DFT results

Crystal	System	Method	Remark	Result
W impurity at the hcp Ru (11-23)[1-100] symmetric tilt GB	dopant on Ru site, 1.21 dopant atoms/nm²	LAK + Landauer transport	the same calculation in r2SCAN missed its lab check on pure metals' clean boundaries; may not be converged	change in specific resistance relative to the clean grain boundary -0.006 fΩ m²; area-normalized resistance 0.651 fΩ m²; mean electron reflectivity 53.2 %; ballistic Landauer conductance per unit area 0.8176 ×10¹⁵ S/m²
Al substituting for Rh at the asymmetric 52.2° grain boundary (3 -4 0)/(2 -11 10) (Σ75) in CsCl-type RhAl	lowest arrangement found, 6.01 antisite atoms per nm²	r²SCAN + Landauer transport	this method missed its lab check on pure metals' clean boundaries; includes any change in the boundary's own structure	change in specific resistance relative to the clean grain boundary -0.62 fΩ m²
silver substituted for silicon at the (110) twin boundary in MnP-structured NiSi	boundary loaded with 1.47 solute atoms per nm²	r²SCAN + Landauer transport	this method missed its lab check on pure metals' clean boundaries; may not be converged	change in specific resistance relative to the clean grain boundary 0.17 fΩ m²; area-normalized resistance 1.34 fΩ m²; mean electron reflectivity 44.8 %; ballistic Landauer conductance per unit area 0.3343 ×10¹⁵ S/m²
N at the Σ5 (310)[001] symmetric tilt grain boundary in fcc Ir	interstitial, 4.28 solute atoms per nm²	LAK + Landauer transport	the same calculation in r2SCAN missed its lab check on pure metals' clean boundaries; the solute changed the boundary's structure; the functionals differ widely on the added resistance; may not be converged	change in specific resistance relative to the clean grain boundary -0.002 fΩ m²; area-normalized resistance 0.818 fΩ m²; mean electron reflectivity 62.2 %; ballistic Landauer conductance per unit area 0.7612 ×10¹⁵ S/m²